DFT results

bare, unpassivated (001) surface of the C54 polymorph of TiSi2, N atom (in N2; bonded to N, and to Ti of the surface) of reacted N2O (split into N2 (on Ti) and O (on Si and Ti)), adsorbed at an areal density of 0.64/nm² by PBEsol ΔSCF on r2SCAN+rVV10 geometries (remark: not checked against measurements; the thin slab distorts; the surface is metastable, as it has a lower form; other products may be lower) → core-level N 1s binding-energy shift (relative to N bonded to N and O in gaseous N2O, after adding the adsorbate-free surface's work function) -8.57 eV